Computed values

DFT (r2SCAN) predicts that Cu[B(OH)4]Cl (P4/n) has a mean electron mass of 33.00 electron masses.